compound	symmetry	case	theory	remark	result
gamma-Nb4N3	I4/mmm	Se substituting for N (site 1 of 2), 1 in 15	r²SCAN	-	lattice parameter along the a axis 4.464 Å; cell parameter along the c axis 8.657 Å; doped-site bond distance d_avg, averaged over the 6 nearest neighbours 2.503 Å; relative change in mean atomic volume 3.617 %
Sn₂As₂Te₅	#164	-	r2SCAN+rVV10	-	lattice parameter along the a axis 4.226 Å; cell parameter along the c axis 17.28 Å
ScPd2Ga	Fm-3m	(110) surface, 15.6 Å film	PBEsol	-	surface energy γ 1.35 J m⁻²
Nb2IrPdSi2	Pmc21	(010) surface, 7.3 Å film	LDA	-	calculated band gap Eg 0.00 eV
(010)-oriented Zr₂Ta₃Ge₄ surface	#14	film 10.4 angstroms in thickness	r²SCAN	-	average distance from each atom to its closest neighbor 2.635 Å; z_max − z_min of the slab's atomic positions 9.139 Å; minimum nearest-neighbour distance 2.513 Å
Sc₅GeSeS₄	#12	-	PBEsol	-	DOS within ~0.4 eV of EF 0.213 states/eV per atom; Voigt–Reuss–Hill shear modulus 55.41 GPa; Young's modulus (Voigt–Reuss–Hill average) 135.5 GPa; highest zone-center phonon frequency of the computed cell 312.8 1/cm; ΔH_mix relative to Sc₅GeSe₅ (C2/m) and Sc₅GeS₅ (C2/m) -0.647 meV per atom; Poisson's ratio (Voigt–Reuss–Hill average) 0.222
TaNb₄Si₃	#140	-	PBEsol	-	DOS within ~0.4 eV of EF 0.552 states/eV per atom; Voigt–Reuss–Hill shear modulus 116.7 GPa; Young's modulus (Voigt–Reuss–Hill average) 294.9 GPa; elastic modulus C11 406.1 GPa; elastic modulus C12 130.6 GPa; elastic modulus C13 112.2 GPa
Cu₂CdO₄	#88	N_O, 1-in-16 replacement	PBEsol	-	total spin magnetic moment of the cell 1 μB; maximum local spin moment 0.508 μB
Ti5WRu4	P4/mmm	(101) surface, 9.0 Å film	mBEEF	-	DOS within ~0.2 eV of EF 0.592 states/eV per atom
Y3MnAl3Si2	P-62m	(10-10) surface, 5.9 Å film	r²SCAN	not the ground state	magnetization M 0.37 μ_B/atom
HfPt₃Se₈	#12	freestanding sheet, 2 monolayers	r2SCAN+D3(BJ)	-	electron affinity χ 4.85 eV
CaPtPdAl2	P4/nmm	-	PBEsol	-	DOS within ~0.4 eV of EF 0.500 states/eV per atom